DFT results

Cl1 Lu1 O4 W1 in P-1, 300 K
functional: DFT (r2SCAN)
a-axis lattice thermal conductivity: 2.5 W/mK
lattice thermal conductivity κ_l in the b direction: 2.9 W/mK
phonon thermal conductivity parallel to c: 2.5 W/mK

Co1 O6 Ru1 Sr2 in C2/m, 300 K
functional: r2SCAN+U
phonon thermal conductivity: 4.3 W/mK
lattice thermal conductivity without isotope scattering: 4.3 W/mK
lattice thermal conductivity κ_L for 100 nm grains: 3.6 W/mK
lattice component of thermal diffusivity: 1.5 mm²/s
constant-volume heat capacity: 2.81 MJ/(m³ K)
heat-capacity-weighted anharmonic linewidth-to-frequency ratio in percent: 2.7

Ca2 Mo1 O4 in Pbca, 600 K
functional: r2SCAN+U
phonon thermal conductivity: 3.2 W/mK
lattice thermal conductivity without isotope scattering: 3.2 W/mK
lattice thermal conductivity κ_L for 100 nm grains: 2.7 W/mK
lattice component of thermal diffusivity: 1.1 mm²/s
constant-volume heat capacity: 2.95 MJ/(m³ K)
heat-capacity-weighted anharmonic linewidth-to-frequency ratio in percent: 4.6

Mg2 N3 Ta1 in Cmc21, 600 K
functional: DFT (r2SCAN)
a-axis lattice thermal conductivity: 14 W/mK
lattice thermal conductivity κ_l in the b direction: 14 W/mK
phonon thermal conductivity parallel to c: 17 W/mK

Ca3 Cu1 Ir1 O6 in C2/c, 600 K
functional: DFT (r2SCAN)
phonon thermal conductivity: 1.8 W/mK
lattice thermal conductivity without isotope scattering: 1.8 W/mK
lattice thermal conductivity κ_L for 100 nm grains: 1.7 W/mK
lattice component of thermal diffusivity: 0.57 mm²/s
constant-volume heat capacity: 3.19 MJ/(m³ K)
heat-capacity-weighted anharmonic linewidth-to-frequency ratio in percent: 6.7

In3 Te8 Y3 Zr1 in R-3m, 300 K
functional: r2SCAN+rVV10
remark: metallic, and in good metals electrons carry most of the heat; the lattice part leaves out scattering by electrons, so may be too high
a-axis lattice thermal conductivity: 1.3 W/mK
lattice thermal conductivity κ_l in the b direction: 1.3 W/mK
phonon thermal conductivity parallel to c: 0.80 W/mK

Ca1 Ga1 Ge1 N1 Sr1 in P21/m, 300 K
functional: DFT (r2SCAN)
phonon thermal conductivity: 3.7 W/mK
lattice thermal conductivity without isotope scattering: 3.8 W/mK
lattice thermal conductivity κ_L for 100 nm grains: 2.6 W/mK
lattice component of thermal diffusivity: 2.2 mm²/s
constant-volume heat capacity: 1.72 MJ/(m³ K)
heat-capacity-weighted anharmonic linewidth-to-frequency ratio in percent: 2.0

La2 O9 Se3 in Pnma, 300 K
functional: DFT (r2SCAN)
phonon thermal conductivity: 1.0 W/mK
lattice thermal conductivity without isotope scattering: 1.1 W/mK
lattice thermal conductivity κ_L for 100 nm grains: 0.95 W/mK
lattice component of thermal diffusivity: 0.50 mm²/s
constant-volume heat capacity: 2.10 MJ/(m³ K)
heat-capacity-weighted anharmonic linewidth-to-frequency ratio in percent: 4.5

V2OF5 in P1, at 600 K
functional: r2SCAN+U
phonon thermal conductivity: 3.4 W/mK
lattice thermal conductivity without isotope scattering: 3.4 W/mK
lattice thermal conductivity κ_L for 100 nm grains: 3.1 W/mK
lattice component of thermal diffusivity: 1.1 mm²/s
constant-volume heat capacity: 3.11 MJ/(m³ K)
heat-capacity-weighted anharmonic linewidth-to-frequency ratio in percent: 5.1

Al1 Cu1 Ga1 O4 in P4122, 300 K
functional: DFT (r2SCAN)
phonon thermal conductivity: 15 W/mK
lattice thermal conductivity without isotope scattering: 15 W/mK
lattice thermal conductivity κ_L for 100 nm grains: 7.1 W/mK
lattice component of thermal diffusivity: 5.0 mm²/s
constant-volume heat capacity: 3.08 MJ/(m³ K)
heat-capacity-weighted anharmonic linewidth-to-frequency ratio in percent: 1.6

Ga2 S1 Te3 Zn1 in P1, 600 K
functional: r2SCAN+rVV10
phonon thermal conductivity: 3.3 W/mK
lattice thermal conductivity without isotope scattering: 3.3 W/mK
lattice thermal conductivity κ_L for 100 nm grains: 2.0 W/mK
lattice component of thermal diffusivity: 2.2 mm²/s
constant-volume heat capacity: 1.48 MJ/(m³ K)
heat-capacity-weighted anharmonic linewidth-to-frequency ratio in percent: 2.7

Ga3 N5 Sr3 in P-1, 600 K
functional: DFT (r2SCAN)
phonon thermal conductivity: 2.0 W/mK
lattice thermal conductivity without isotope scattering: 2.0 W/mK
lattice thermal conductivity κ_L for 100 nm grains: 1.6 W/mK
lattice component of thermal diffusivity: 0.78 mm²/s
constant-volume heat capacity: 2.55 MJ/(m³ K)
heat-capacity-weighted anharmonic linewidth-to-frequency ratio in percent: 4.5

Cl7 Dy2 K1 in P21/c, 300 K
functional: r2SCAN+rVV10
phonon thermal conductivity: 0.54 W/mK
lattice thermal conductivity without isotope scattering: 0.54 W/mK
lattice thermal conductivity κ_L for 100 nm grains: 0.52 W/mK
lattice component of thermal diffusivity: 0.37 mm²/s
constant-volume heat capacity: 1.47 MJ/(m³ K)
heat-capacity-weighted anharmonic linewidth-to-frequency ratio in percent: 7.5

Ca1 Se3 Sr2 in P-3m1, 600 K
functional: r2SCAN+rVV10
phonon thermal conductivity: 4.1 W/mK
lattice thermal conductivity without isotope scattering: 4.2 W/mK
lattice thermal conductivity κ_L for 100 nm grains: 3.3 W/mK
lattice component of thermal diffusivity: 2.9 mm²/s
constant-volume heat capacity: 1.42 MJ/(m³ K)
heat-capacity-weighted anharmonic linewidth-to-frequency ratio in percent: 2.1

α-BeI2, 300 K
functional: r2SCAN+rVV10
phonon thermal conductivity: 1.5 W/mK
lattice thermal conductivity without isotope scattering: 1.5 W/mK
lattice thermal conductivity κ_L for 100 nm grains: 1.3 W/mK
lattice component of thermal diffusivity: 1.3 mm²/s
constant-volume heat capacity: 1.10 MJ/(m³ K)
heat-capacity-weighted anharmonic linewidth-to-frequency ratio in percent: 2.7

Cs1 H3 Mg1 in R-3m, 300 K
functional: DFT (r2SCAN)
a-axis lattice thermal conductivity: 4.8 W/mK
lattice thermal conductivity κ_l in the b direction: 4.8 W/mK
phonon thermal conductivity parallel to c: 4.4 W/mK

Ba3 O9 Sb2 Sr1 in P-1, 300 K
functional: DFT (r2SCAN)
a-axis lattice thermal conductivity: 0.76 W/mK
lattice thermal conductivity κ_l in the b direction: 0.80 W/mK
phonon thermal conductivity parallel to c: 0.81 W/mK

La1 O2 Rb1 in R-3m, 300 K
functional: DFT (r2SCAN)
phonon thermal conductivity: 4.4 W/mK
lattice thermal conductivity without isotope scattering: 4.4 W/mK
lattice thermal conductivity κ_L for 100 nm grains: 3.6 W/mK
lattice component of thermal diffusivity: 2.3 mm²/s
constant-volume heat capacity: 1.90 MJ/(m³ K)
heat-capacity-weighted anharmonic linewidth-to-frequency ratio in percent: 3.2

Hf1 Se3 in P21/m, 300 K
functional: r2SCAN+rVV10
a-axis lattice thermal conductivity: 4.5 W/mK
lattice thermal conductivity κ_l in the b direction: 8.2 W/mK
phonon thermal conductivity parallel to c: 0.91 W/mK

Hf3 Lu4 O12 in P-1, 600 K
functional: DFT (r2SCAN)
phonon thermal conductivity: 3.1 W/mK
lattice thermal conductivity without isotope scattering: 3.1 W/mK
lattice thermal conductivity κ_L for 100 nm grains: 2.4 W/mK
lattice component of thermal diffusivity: 1.0 mm²/s
constant-volume heat capacity: 3.06 MJ/(m³ K)
heat-capacity-weighted anharmonic linewidth-to-frequency ratio in percent: 4.7

sarcopside-type Fe3(PO4)2, 300 K
functional: r2SCAN+U
phonon thermal conductivity: 4.6 W/mK
lattice thermal conductivity without isotope scattering: 4.6 W/mK
lattice thermal conductivity κ_L for 100 nm grains: 3.4 W/mK
lattice component of thermal diffusivity: 1.9 mm²/s
constant-volume heat capacity: 2.43 MJ/(m³ K)
heat-capacity-weighted anharmonic linewidth-to-frequency ratio in percent: 2.3

Ca1 Ir1 O6 Pd1 in P-31c, 600 K
functional: DFT (r2SCAN)
a-axis lattice thermal conductivity: 6.0 W/mK
lattice thermal conductivity κ_l in the b direction: 6.0 W/mK
phonon thermal conductivity parallel to c: 2.1 W/mK

Cu1 O4 V1 in Imma, 300 K
functional: r2SCAN+rVV10
phonon thermal conductivity: 8.5 W/mK
lattice thermal conductivity without isotope scattering: 8.5 W/mK
lattice thermal conductivity κ_L for 100 nm grains: 7.0 W/mK
lattice component of thermal diffusivity: 3.0 mm²/s
constant-volume heat capacity: 2.82 MJ/(m³ K)
heat-capacity-weighted anharmonic linewidth-to-frequency ratio in percent: 3.3

O9 Ru3 Sr1 in P21/m, 300 K
functional: DFT (r2SCAN)
phonon thermal conductivity: 6.8 W/mK
lattice thermal conductivity without isotope scattering: 6.9 W/mK
lattice thermal conductivity κ_L for 100 nm grains: 4.7 W/mK
lattice component of thermal diffusivity: 2.6 mm²/s
constant-volume heat capacity: 2.61 MJ/(m³ K)
heat-capacity-weighted anharmonic linewidth-to-frequency ratio in percent: 2.1